DFT results

With DFT (r2SCAN), we obtain for InPd5Mn2 in P4/mmm, No. 123 a density of 10.22 g/cm³, an energy above competing phases of -1 meV/atom, a cohesive energy of 4.20 eV/atom and a states at Fermi level of 0.30 per eV per atom.
With r²SCAN (on a learned potential's structures, which DFT didn't relax again where its forces were small, with any size correction from that potential's own relaxations), we obtain for double perovskite UMgSr2O6 a migration barrier for interstitial H in all three directions of 0.357 eV.